Formula, Space group, Method, Reflectance at 450 nm [%], Reflectance at 550 nm [%], Reflectance at 633 nm [%], Reflectance at 650 nm [%]
HgCdTeSe, R3m, r2SCAN+rVV10, 33, 32, 30, 30
Sc₆GeSb₂Te₃, C2/m, r²SCAN, 37, 38, 40, 40
Ca₂RhIrGe₂, Ibam, r²SCAN, 36, 47, 48, 48
ScPTe, Pnma, r²SCAN, 50, 50, 48, 48
SrRuIn₄, Pmma, r²SCAN, 52, 57, 55, 54
Mg54Ag17, Immm, r²SCAN, 83, 82, 82, 82
Ta2NbTe6, C2/m, r2SCAN+rVV10, 36, 38, 39, 39
CuZn₂Ga, Cmcm, r²SCAN, 75, 74, 70, 69
CaPdSb₂, Cmcm, r2SCAN+rVV10, 42, 47, 52, 52
Y₆AuP₂Se₃, C2/m, r²SCAN, 24, 21, 28, 31
CoIr₂Ga₃, P4/mmm, r²SCAN, 42, 48, 52, 53
ScRuIrIn, Pmmm, r²SCAN, 43, 47, 48, 47
SrLa₂Mg₉, R3̄m, r²SCAN, 66, 63, 70, 70
Y₂Au₂GeSi, P6̄m2, r²SCAN, 39, 49, 54, 55
La5YS6, C2/m, r²SCAN, 25, 28, 64, 68
Mg₆PdPt₅, Cmmm, r²SCAN, 61, 62, 67, 67
Ti₄PdPt, P4/mmm, r²SCAN, 56, 62, 62, 61
TiRh₃, P6₃/mmc, r²SCAN, 70, 67, 60, 60
ScIn₂S₄, Imma, r²SCAN, 24, 15, 12, 13
TiBiSb, Ima2, r²SCAN, 59, 57, 57, 58
LaY3Pt8, P3m1, r²SCAN, 54, 55, 53, 53
Ti6PdGe, Pm-3, r²SCAN, 48, 60, 68, 70
Mn₂CoNi, P4/mmm, r²SCAN, 48, 46, 48, 49
La4Rh3Zn, Pmm2, r²SCAN, 52, 54, 55, 55